crystal; symmetry; case; theory; remark; result
MgCu4P2; P4_2/mnm; (001) in-plane biaxial strain of -2.4%, no out-of-plane cell relaxation; SevenNet-0 (machine-learned potential); -; lowest zone-centre optic mode frequency (negative when imaginary) 85.05 1/cm
ordered Ge0.8Sn0.2S0.6Se0.4; Imm2; -; DFT (r2SCAN); doubtful: it relaxed to a cell whose proportions differ from the given one's by over 8%; lowest zone-centre optic mode frequency (negative when imaginary) -103.4 1/cm
ZrTi2CdIn2; I4/mmm; using the ZrTi2ZnIn2 cell parameters; PET-OMat-S (machine-learned potential); -; lowest zone-centre optic mode frequency (negative when imaginary) 78.37 1/cm
Te2Se; R3m; pressure: 1.5 GPa; rev-vdW-DF2; -; lowest zone-centre optic mode frequency (negative when imaginary) 94.07 1/cm
ZrTi2O; Cmmm; -; MACE-MPA-0 (machine-learned potential); -; lowest zone-centre optic mode frequency (negative when imaginary) 104.8 1/cm
W2Cr3Fe; Amm2; -; DFT-PBEsol; -; lowest zone-centre optic mode frequency (negative when imaginary) 127.6 1/cm
ordered CaS0.25Se0.75; P4/mmm; -; DFT (r2SCAN); -; "lowest zone-centre optic mode frequency (negative when imaginary) 66.76 1/cm; mean κ_lat (T = 300 K) 11.81 W/(m K); 300 K lattice thermal conductivity (LTC) transverse to the c axis 13.15 W/(m K); κph ∥ c at 300 K 9.133 W/(m K); isotropic average of the lattice thermal conductivity tensor at 300 K in the absence of isotopic disorder 12.55 W/(m K)"
delafossite AgAlO2; R-3m; (10-10) plane strained biaxially by +0.8%; r2SCAN+D4; -; "lowest zone-centre optic mode frequency (negative when imaginary) 95.93 1/cm; one-third of the trace of the high-frequency dielectric tensor 5.338; static refractive index n(0) averaged over directions 2.310"